We ran HSE06 hybrid DFT on Cu_i in monoclinic As2Se3 (P21/c, monoclinic) and found that its nearest-neighbor Cu-Se distance (charge state +1) is 2.40 angstrom and its nearest-neighbor Cu-As distance (charge state -1) is 2.35 angstrom.